crystal; symmetry; case; method; remark; result; measured
yttrium trialuminide; Pm-3m, no. 221; fixed YPt3 cell; PBEsol; -; "mean nearest-neighbor separation 2.872 angstrom; mean distance between the aluminum site and the 12 closest atoms 2.872 angstrom"; -
β-anhydrous magnesium chloride; -; -; LDA; -; frequency of the lowest Γ-point optical mode (negative values denote imaginary frequencies) 165.1 1/cm; -
Ga2NP; P3m1, no. 156; (0001) in-plane biaxial strain of -0.5%; PBEsol; -; atomic volume 15.4 Å^3/atom; -
SnO2; Fd-3m; -; rigid-ion Morse (force field); -; "isotropic shear modulus μ (Hill approximation) 14.16 GPa; VRH Young's modulus 40.02 GPa; single-crystal elastic constant C11 85.96 GPa; single-crystal elastic constant C12 71.72 GPa; single-crystal elastic constant C44 22.39 GPa"; SnO2 (P42/mnm): shear modulus 101.7 GPa, Young's modulus 263 GPa (298 K)
As3B4In4Sb5; Pmm2, no. 25; +1.5% strain along [100], no Poisson relaxation; r2SCAN; -; "mean nearest-neighbor separation 2.407 angstrom; shortest bond length from Sb to its first coordination sphere 2.347 angstrom; distance from antimony to the furthest atom in its first coordination sphere 2.376 angstrom"; -
Na4SSe; P4/mmm, no. 123; +2% equibiaxial strain in (001), other strain components zero; r2SCAN+D3(BJ); -; electron effective mass 0.29 mₑ; -
GaAlAsSb; P3m1; -; PBEsol; -; atomic volume 26.0 Å^3/atom; -
cubic SbK3; Fm-3m; -; HSE03; -; calculated minimum direct band gap 1.163 eV; band gap 1.4 eV (cubic, p-type photocathode)
Ba2LaTaO6; R-3; -; PBE; -; atomic volume 16.6 Å^3/atom; -
Hf3NbO8; Pmm2; -1.5% uniaxial strain along [001]; PBE; -; atomic volume 11.0 Å^3/atom; -
L21 Co2GaMn; -; -; PBEsol; -; atomic volume 11.3 Å^3/atom; -
AlCa2O6Ta; P4/mmm, no. 123; -; PBE; doubtful; electron effective mass 0.42 mₑ; -